## OH-terminated amorphous HfO2 (6.7 OH nm⁻²), reaction O-H* + HfCpCl3 → O-HfCl3* + CpH (HfCpCl3 = trichloro(cyclopentadienyl)hafnium) at a full inhibitor layer of acetic acid (bound by AcOH + OH* → C2H3O2* + H2O; 6.7 per nm²), less one molecule per cell,, 1.19 nm² cell
ωB97M-V//r2SCAN+rVV10 results
remark: not checked against measurements; a surface atom is drawn up, over an unknown barrier; one patch of a glass that a learned potential made
energy change of reaction from isolated reactants to adsorbed products: -0.53 eV
reaction energy between isolated reactants and isolated products: -0.08 eV